{"compound": "InAuSb2", "space_group": "R3m", "system": "(11-20) surface plane, 6.8 Å thick film", "method": "DFT (PBE)", "surface energy γ [J/m2]": 0.21}
{"compound": "zincblende CdS", "space_group": "F-43m", "system": "(110) surface plane, 4.1 Å thick film", "method": "HSEsol", "electron affinity χ [eV]": 3.65, "experiment": "CdS (P63mc): electron affinity 4.5 eV"}